Calculated properties

Compound  Space group  Case  Theory  Remark  Result
LaNiIrGe2  I-4m2  -  r2SCAN meta-GGA  -  Curie point temperature 142 K; spin wave stiffness D 649 meV Å²; exchange constant A 2.4 pJ/m
SrPdAuGa₂  #129  197Au Mössbauer spectrum  r2SCAN meta-GGA  -  nuclear quadrupole splitting of Au -0.28 mm/s; Au-site V_zz -2.60 ×10²¹ V/m²; (V_xx − V_yy)/V_zz at the Au site 0.00
orthorhombic Bi₂GeO₅(100)/tetragonal tribarium silicate (110) interface  -  -  r2SCAN+rVV10 with HSE06 band edges  this method missed its lab check  band offset CBM(Bi₂GeO₅) − CBM(Ba₃SiO₅) -1.77 eV
ErGa₃/β-Ga₂O₃(001) metal-semiconductor junction  -  -  r2SCAN meta-GGA  -  areal energy density of the interface -0.62 J/m2
K₄W₂OCl₁₀  #139  -  r2SCAN+U+rVV10 shifted to the HSE06 gap  -  direct absorption coefficient at 589 nm 44 per μm
Sr₃MnTiO₇  #107  -  r2SCAN+SOC  -  manganese orbital moment m_orb for S ∥ c -0.017 μ_B; Mn orbital moment for magnetization along [1 1̄ 0] -0.014 μ_B
V2FeRh  P4/mmm  -  r2SCAN meta-GGA  -  Curie point temperature 723 K; paramagnetic Curie temperature θ_p -687 K; spin wave stiffness D 2020 meV Å²; exchange constant A 13 pJ/m
CuAlOSe  #129  -  r2SCAN+SOC  The undoped crystal's own electrons and holes change the coefficient by 10 μV/K or more up to 10²¹ per cm³ at 300 K, up to 10²¹ at 600 K and up to 10²¹ at 900 K, and the second set's often at heavier doping and lower temperature too. Those values hang on the overlap, and on giving electrons and holes the same relaxation time. r2SCAN can close a real gap. HSE06 gives these bands no gap  undoped Seebeck coefficient at 300 K in the density-of-states scattering model 7 μV K⁻¹